Formula  Symmetry  Case  Theory  Result
tetragonal CeCoGe3  No. 107  +1% uniaxial strain along [100]  DFT-LDA  density of states N(E) averaged over approximately EF ± 0.2 eV 1.428 states/eV per atom; elastic strain energy 0.707 meV/atom; longitudinal stress in uniaxial tension (+) or compression (−) 1.614 GPa
trigonal BaIr2O6  No. 162  -  r2SCAN meta-GGA  density of states N(E) averaged over approximately EF ± 0.2 eV 0.499 states/eV per atom
cubic Sc4As3Se  No. 221  -  HSE06 hybrid DFT  density of states N(E) averaged over approximately EF ± 0.2 eV 0.187 states/eV per atom
Y2SiS  P4/mmm  -  TM  density of states N(E) averaged over approximately EF ± 0.2 eV 0.194 states/eV per atom; Fermi-surface average of vF 5.673 10⁵ m/s
tetragonal MgHf2Au3  No. 123  at 5 GPa  DFT (PBEsol)  density of states N(E) averaged over approximately EF ± 0.2 eV 0.714 states/eV per atom
SrNi2As2  I4/mmm  +1.5% biaxial strain in the (100) plane  HSE06 hybrid DFT  density of states N(E) averaged over approximately EF ± 0.2 eV 0.366 states/eV per atom; elastic strain energy 3.959 meV/atom; ⟨σ∥⟩ (tension positive) 2.340 GPa
orthorhombic Ti2Rh4SiGe  No. 65  +1.5% biaxial strain in the (001) plane, other dimensions held  optB88-vdW  density of states N(E) averaged over approximately EF ± 0.2 eV 0.450 states/eV per atom
TiNbZn2  P4/mmm  -  DFT (PBEsol)  density of states N(E) averaged over approximately EF ± 0.2 eV 0.674 states/eV per atom; Fermi-surface average of vF 3.826 10⁵ m/s; Voigt–Reuss–Hill shear modulus 62.55 GPa; Hill Young's modulus EH 163.7 GPa; elastic stiffness constant C11 202.8 GPa; elastic stiffness constant C12 106.6 GPa